First-principles data

crystal; space group; case; method; remark; highest Γ-point phonon frequency [cm⁻¹]
Pt3Cd; Pm-3m; -1.6% biaxial strain in the (001) plane; GAM; without LO-TO splitting; 196
MoTiSi2C4; P3m1, no. 156; at 12 GPa; PET-OMat-S (machine-learned potential); without LO-TO splitting; 825
IrCoLuGe2; I-4m2, no. 119; +1.5% biaxial strain in the (001) plane; r2SCAN meta-GGA; without LO-TO splitting; 301
Ti3TaC2N2; P-6m2, no. 187; -; PET-OMat-S (machine-learned potential); without LO-TO splitting; 729